Calculated properties

Calculations on the reaction of the F⁻ anion with the silicon nitride model compound Si(NH2)F2-NH2 to break the Si–N bond under aqueous conditions (1 M etchant, 3 more waters treated explicitly, associative channel) with PBE0-D3(BJ)/SMD//B3LYP-D4 (remark: this method missed its lab check; in ωB97M-V/SMD it lies below a neighboring minimum, so is no barrier from that side) yield a ΔG(TS3, 2 H transfers) vs. separated reactants at 25 °C of 19.3 kJ/mol.

With ωB97M-V/C-PCM//B3LYP-D4, we obtain for Si-N bond breaking by H2O (aqueous, Si3N4 cluster model Si(NHSiH3)2(NH2)-NHSiH3) (extra explicit H2O: 3, medium: pure water, mechanism: associative) (remark: this method missed its lab check; in ωB97M-V/SMD it lies below a neighboring minimum, so is no barrier from that side) a free energy of the third transition state (Si-N bond breaking) with respect to the isolated reactants at 25 °C of 40.6 kJ/mol.